Calculated properties

amorphous organosilicate dielectric (SiCOH) with a CH$_2$ bridge fraction of 0.25 (model composition Si$_{32}$C$_{16}$O$_{48}$H$_{32}$), reaction Si-O + H2S → Si-SH + H-O of one molecule with one Si-O bond, at one 1.62 Å bond picked for a low product, with the attacked Si bonded to 4 O, and the leaving O to 2 Si at an angle of 131° to the bond by rev-vdW-DF2 on r2SCAN+rVV10 geometries (remark: not checked against measurements; the glass is a bond-switching model) => energy of the molecule beside the bond before it reacts (relative to the free gas and the empty glass) -0.41 eV
Si$_{36}$O$_{75}$H$_6$ model of amorphous SiO$_2$ with a 1:6 OH-to-Si ratio, reaction Si-OH + CH3OH → Si-OCH3 + H2O of one molecule with one Si-OH bond, at one 1.61 Å bond picked for a low transition state, with the attacked Si bonded to 4 O, and the leaving O to 1 H and 1 Si at an angle of 120° to the bond by PBE0-D3(BJ) on r2SCAN+rVV10 geometries (remark: not checked against measurements; the glass is a bond-switching model) => energy of the molecule beside the bond before it reacts (relative to the free gas and the empty glass) -0.34 eV
GeSe in non-crystalline form, reaction Ge-Ge + H2 → Ge-H + H-Ge of one molecule with one Ge-Ge bond, at one 2.7 Å bond picked for a low transition state, with the attacked Ge bonded to 3 Se and 1 Ge, and the leaving Ge to 2 Se and 2 Ge at angles of 101°, 113° and 127° to the bond by r2SCAN on r2SCAN+rVV10 geometries (remark: not checked against measurements; a learned potential made the glass; other bonds change too) => energy of the molecule beside the bond before it reacts (relative to the free gas and the empty glass) 0.54 eV
amorphous La2Si2O7, reaction La-O + NH3 → La-NH2 + H-O of one molecule with one La-O bond, at one 2.16 Å bond picked for a low transition state and for a low product, with the attacked La bonded to 6 O, and the leaving O to 3 La at angles of 127° and 138° to the bond by PBE0-D3(BJ) on r2SCAN+rVV10 geometries (remark: not checked against measurements; a learned potential made the glass; the search is unsure in glasses with a metal) => energy of the molecule beside the bond before it reacts (relative to the free gas and the empty glass) -1.15 eV
a-SiC:H (42 at.% H, Si$_{40}$C$_{44}$H$_{60}$), reaction Si-Si + CH3OH → Si-OCH3 + H-Si of one molecule with one Si-Si bond, at one 2.47 Å bond picked as typical, with the attacked Si bonded to 3 C and 1 Si, and the leaving Si to 3 C and 1 Si at angles of 94°, 119° and 126° to the bond by rev-vdW-DF2 on r2SCAN+rVV10 geometries (remark: not checked against measurements; the glass is a bond-switching model) => energy of the molecule beside the bond before it reacts (relative to the free gas and the empty glass) 2.05 eV
WO$_3$ in non-crystalline form, reaction W-O + HBr → W-Br + H-O of one molecule with one W-O bond, at one 1.7 Å bond picked for a low transition state, with the attacked W bonded to 5 O, and the leaving O to 1 W by r2SCAN+rVV10 (remark: not checked against measurements; a learned potential made the glass; its cells are open ones, with large voids; the search is unsure in glasses with a metal) => energy of the molecule beside the bond before it reacts (relative to the free gas and the empty glass) -0.47 eV
amorphous Si2N2O, reaction Si-O + CH3OH → Si-OCH3 + H-O of one molecule with one Si-O bond, at one 1.63 Å bond picked for a low transition state and for a low product, with the attacked Si bonded to 3 O and 1 N, and the leaving O to 2 Si at an angle of 120° to the bond by PBE0-D3(BJ) on r2SCAN+rVV10 geometries (remark: not checked against measurements; a learned potential made the glass) => energy of the molecule beside the bond before it reacts (relative to the free gas and the empty glass) -0.65 eV
Si-rich hydrogenated amorphous silicon nitride (a-SiN:H, 13 at.% H, Si$_{52}$N$_{56}$H$_{16}$ supercell), reaction Si-Si + H2 → Si-H + H-Si of one molecule with one Si-Si bond, at one 2.37 Å bond picked for a low product, with the attacked Si bonded to 3 N and 1 Si, and the leaving Si to 3 N and 1 Si at angles of 98°, 98° and 117° to the bond by rev-vdW-DF2 on r2SCAN+rVV10 geometries (remark: not checked against measurements; the glass is a bond-switching model) => energy of the molecule beside the bond before it reacts (relative to the free gas and the empty glass) -0.06 eV